Computed values

r2SCAN gives tetragonal Mn<sub>2</sub>Fe<sub>3</sub>Co<sub>2</sub>Ni<sub>3</sub> (No. 123) (remark: doubtful: it includes the strain energy of another functional's geometry) a formation enthalpy of 0.08 eV/atom.

PBEsol gives monoclinic TlCu<sub>7</sub>O<sub>4</sub> (No. 12) a formation enthalpy of -0.40 eV/atom.

r2SCAN predicts that cubic NbRh<sub>4</sub>Al (No. 216) has a formation enthalpy of -0.26 eV/atom.

HSE06 gives tetragonal SrMgSb (No. 139) (remark: doubtful: it includes the strain energy of another functional's geometry) a formation enthalpy of -0.83 eV/atom.

RPA@PBEsol predicts that quaternary Heusler MnRhCoSn (remark: doubtful: it includes the strain energy of another functional's geometry) has a formation enthalpy of -0.36 eV/atom.

rev-vdW-DF2 gives hexagonal TiPtSi (No. 186) (remark: doubtful: it includes the strain energy of another functional's geometry) a formation enthalpy of -0.92 eV/atom.

MS-B86bl gives Ti6Tl2O (Fm-3m) a formation enthalpy of -0.64 eV/atom.

PBEsol gives MgYPd5AsP (P4mm) a formation enthalpy of -0.83 eV/atom.